Task: estimate the r²SCAN result for rhombohedral LuOF (R-3m, no. 166).
Answer: volume 12.4 Å³/atom

Task: estimate the LDA result for cubic RuV2Ta (F-43m, no. 216).
Answer: volume 13.8 Å³/atom